First-principles data

We ran r2SCAN on the (-111) surface of La8NbV7O32 (P1) and found that its surface energy γ is 0.56 J/m2.

When the BaCs₂P₂O₆ (011̄2) surface (R3̄m) is calculated with r2SCAN, the surface energy γ is 0.47 J/m2.